Computed values

Ag7AlF12 in P-1
functional: r2SCAN
distance to the next valence band of its spin: 0.00 eV

Li2Cu2NpSe4 in C2/m
functional: r2SCAN
electron mass (along b): 2.9 m_e
electron mass (at 2° from a): 9.9 m_e

Mg3Pt2AuGa3 in P-62m
functional: r2SCAN
quadrupole coupling size (Ga): 28.9 MHz
highest NQR line (Ga): 14.6 MHz

Ca3Rh2In3 in P-62m
functional: r2SCAN
energy of formation: -0.50 eV/atom